Calculated properties

InAlF4 (C2/c) by DFT (r2SCAN) → mean atomic volume 13.4 A^3/atom
Sc5ZrIr6 (#71) by DFT (r2SCAN) → 3d-projected electron count per Sc site in the occupied bands 1.8, EF-referenced center of mass of the occupied Sc 3d partial DOS -3.23 eV, 4d-projected electron count per Zr site in the occupied bands 3.0, EF-referenced center of mass of the occupied Zr 4d partial DOS -3.73 eV, 5d-projected electron count per Ir site in the occupied bands 8.1, EF-referenced center of mass of the occupied Ir 5d partial DOS -3.33 eV
Sc8Si3Te4Se (#166) by DFT (r2SCAN) → mean Bader charge on scandium atoms 1.59 e, mean Bader charge on silicon atoms -1.99 e, mean Bader charge on tellurium atoms -1.32 e, mean Bader charge on selenium atoms -1.48 e
Rb2C3O3N3H (#63) by DFT (r2SCAN) → ΔE_hull 0.0 meV atom⁻¹, cohesion energy 5.15 eV/atom, volumetric mass density 3.01 g/cm^3
SrPtGeO6 (#163) by DFT (r2SCAN) → antiferromagnetic ordering temperature 291 K, MFA critical temperature Tc 526 K, TCW 515 K, energy width of the spin-wave spectrum 203 meV, fastest spin-wave speed 8.1 km s⁻¹, smallest spin wave velocity 1.2 km s⁻¹
BaMg2Pd2Ga2 (#166) by DFT (r2SCAN) → EFG tensor eigenvalue Vzz for Ba -5.12 ×10²¹ V/m², EFG asymmetry parameter η at the Ba site 0.00, size of the Ba NMR quadrupolar coupling CQ 29.2 MHz, position of the highest-frequency peak in the barium NQR spectrum 14.6 MHz, EFG tensor eigenvalue Vzz for Mg 1.26 ×10²¹ V/m², EFG asymmetry parameter η at the Mg site 0.00
Zr5Mn4Ir (#123) by DFT (r2SCAN) (remark: metallic, and in good metals electrons carry most of the heat) → bulk/shear modulus ratio 1.99, longitudinal wave speed cL 4.58 km s⁻¹, speed of sound (transverse waves) 2.51 km s⁻¹, Debye-averaged speed of sound 2.80 km s⁻¹, Debye temperature TD 314 K, κL,min 0.76 W/mK
ScAg2Bi (#123) by DFT (r2SCAN) → Ag–Ag nearest-neighbor distance 2.96 Å, NN Sc–Bi separation 2.96 Å